First-principles data

| formula | space group | case | method | remark | ΔE_sub [eV] |
|---|---|---|---|---|---|
| orthorhombic ordered W0.5Mo0.5SSe | Pmn21 | vanadium-for-tungsten substitution, 1 out of 4 | optB88-vdW | doubtful: it includes the strain energy of another functional's geometry | -0.46 |